{"compound": "polar o-phase (Pca21) HfO2 (101) film with 8 layers of metal ions and vacuum on both sides", "system": "polar c axis, -3% in-plane biaxial strain, 1 OH⁻ on the P+ face and 1 H⁺ on the P− face per 34 Å²", "method": "PBEsol on r2SCAN+rVV10 geometries", "remark": "not checked against measurements; sensitive to the arrangement of H", "vacuum level at the polarization's positive face minus that at its negative face [eV]": 0.07}